First-principles data

1. the fcc Al(111) / CsCl-type RuAl(110) junction, listed from the bottom up, matched at 13:7 surface cells, strained by up to 1.2%, close-packed rows parallel: LAK + Landauer transport (remark: the same calculation in r2SCAN missed its lab check on sharp joins of pure metals; an idealized interface) specific resistance 1.40 fΩ m², mean electron reflectivity seen from the lower Al 66.0 %, mean electron reflection probability for incidence from the upper RuAl 65.5 %, G/A (Landauer) 0.4697 ×10¹⁵ S/m²
2. asymmetric 44.4° grain boundary (1 -11 5)/(-1 -1 1) (Σ21) in L12 Al3Sc: r2SCAN + Landauer transport (remark: this method missed its lab check on pure metals' clean boundaries) specific resistance 1.93 fΩ m², mean electron reflection probability for incidence from the (1 -11 5) grain 53.0 %, mean electron reflection probability for incidence from the (-1 -1 1) grain 50.5 %, G/A (Landauer) 0.2685 ×10¹⁵ S/m²